Calculated properties

Q: What does PBE+rVV10L give for B2 WMo (Pm-3m) (remark: doubtful: it includes the strain energy of another functional's geometry)?
A: The ΔE relative to the Cmmm configuration is -8.123 meV per atom.

Q: What does DFT (LDA) give for HfZr2TiN4 (Imma, no. 74) (Imma ordered phase, 46% dissimilar pairs) (remark: doubtful: it includes the strain energy of another functional's geometry)?
A: The ΔE relative to the Cmmm configuration is -16.36 meV per atom.

Task: estimate the PBE+U result for HfTi3O8 (Imm2).
Answer: ΔE relative to the Cmmm configuration -0.363 meV per atom

Q: What does DFT (LDA) give for Ti3CN2 (Fmmm, no. 69) (remark: doubtful: it includes the strain energy of another functional's geometry)?
A: The ΔE relative to the Cmmm configuration is 3.098 meV per atom.

Q: What does revPBE give for HfTa (I4_1/amd, no. 141) (remark: doubtful: it includes the strain energy of another functional's geometry)?
A: The ΔE relative to the Cmmm configuration is 0.352 meV per atom.

Task: estimate the PET-OMAD-S (machine-learned potential) result for NbW (Pm-3m, no. 221).
Answer: ΔE relative to the Cmmm configuration 2.430 meV per atom

Task: estimate the MS2 result for ordered Na0.75Rb0.25F (Cmmm, no. 65) (Imma ordered phase, 42% dissimilar pairs) (remark: doubtful: it includes the strain energy of another functional's geometry).
Answer: ΔE relative to the Cmmm configuration 0.063 meV per atom

Task: estimate the SevenNet-0 (machine-learned potential) result for ordered Ge0.75Si0.25O2 (Immm, no. 71).
Answer: ΔE relative to the Cmmm configuration 3.632 meV per atom

Task: estimate the WC result for NbMo (Pm-3m) (remark: doubtful: it includes the strain energy of another functional's geometry).
Answer: ΔE relative to the Cmmm configuration -40.94 meV per atom

Task: estimate the DFT-HSE06 result for ordered Mg0.75Zn0.25F2 (Immm, no. 71) (remark: doubtful: it includes the strain energy of another functional's geometry).
Answer: ΔE relative to the Cmmm configuration 0.562 meV per atom

Q: What does TPSS give for TiNb (I4_1/amd, no. 141) (remark: doubtful: it includes the strain energy of another functional's geometry)?
A: The ΔE relative to the Cmmm configuration is -0.194 meV per atom.

Task: estimate the DFT-r2SCAN result for LuTaO4 (Imm2).
Answer: ΔE relative to the Cmmm configuration 25.64 meV per atom